DFT results

* θ-TaN in P-6m2, +1.5% biaxial strain in the (10-10) plane, other dimensions held: PBEsol near-Fermi-level density of states (DOS, window half-width ≈ 0.2 eV) 0.033 states/eV per atom, strain-induced change in total energy 13.16 meV atom⁻¹, mean biaxial stress (tension positive) 12.83 GPa